Formula	Space group	System	Theory	Remark	Surface formation energy [J/m²]
Hf₆OSn₂(111) slab	#225	-	r2SCAN meta-GGA	-	1.16
AgAs₃Si₂(111̄) slab	#9	-	r²SCAN+rVV10	-	0.67
ErLi₂NaO₃(100) slab	#14	-	r2SCAN meta-GGA	-	0.70
potassium magnesium phosphate(101̄0) slab	#173	-	DFT (PBEsol)	perhaps lowered by a distortion	0.70
TaW(131) slab	#65	-	r2SCAN meta-GGA	-	3.07
tungsten trioxide(110) slab	#9	-	r2SCAN meta-GGA	-	0.63
Ag₂Ba₆Zn(153) slab	#69	-	r²SCAN+rVV10	-	0.51
LiGe2Br5	Cm	(001) surface	r²SCAN+rVV10	-	0.16